{"compound": "amorphous InGaZnO4", "system": "Zn atom (bonded to 4 O; 3.92 Å from the defect) at an O vacancy (charge 0; the missing O was bonded to 1 In and 3 Zn; nearest metals In at 1.6 Å, Zn at 1.8 Å, Zn at 2.2 Å, Zn at 2.6 Å and In at 3.2 Å)", "method": "LAK on r²SCAN geometries", "remark": "such values missed their lab check; a learned potential made the glass", "zinc-67 quadrupolar coupling C_Q [MHz]": 24.9}